DFT results

With r2SCAN+SOC, we obtain for CsCl-type LuCd (110) (12.8 Å film) a surface energy of 1.2 J/m². Calculations on Mn7 Zr6 (10-11) (space group R-3m) (12.5 Å film) with r2SCAN yield a surface energy of 2.3 J/m². Calculations on the (010) surface of In2B2PAs3 (space group Cm) (9.3 Å film) with r2SCAN+D3(BJ)-ATM yield a surface energy of 0.4 J/m². With r2SCAN+SOC, we obtain for Ag1 Pd5 (101) (space group P4/mmm) (10.7 Å film) (remark: doubtful: it includes the strain energy of another functional's geometry) a surface energy of 1.6 J/m². With r2SCAN, we obtain for ordered Sr0.5Ca1.5Ge (010) (space group Pmc2_1) (9.0 Å film) a surface energy of 0.7 J/m². Calculations on Ir3 Nb1 (0001) (space group P6_3/mmc) (8.9 Å film) with PBEsol yield a surface energy of 2.9 J/m². With PET-MAD-S 1.6 (machine-learned potential), we obtain for Cd3 Mg2 Se3 Te2 (11-20) (space group R3m) (4.4 Å film) a surface energy of 0.3 J/m². With HSE12, we obtain for ordered In0.6Ga0.4Te (110) (space group I4/mmm) (9.1 Å film) (remark: doubtful: it includes the strain energy of another functional's geometry) a surface energy of 0.2 J/m².